First-principles data

compound & symmetry & method & compression modulus [GPa] \\
\hline
HfZrTi6N8 & Amm2 & GFN1-xTB (tight binding) & 226 \\